L12 VRh3, +0.75% uniaxial strain along [111] by HSE06 => lowest zone-center optical phonon frequency (negative if imaginary) 107.0 cm-1